{"formula": "cubic Zr6InAl", "sg": "Pm-3", "case": "neutral vacant Al site (Va_{Al}), 32-atom cell", "xc": "r²SCAN", "mean outward NN displacement Δr around the defect [Å]": 0.028, "largest host-atom relaxation distance [Å]": 0.032}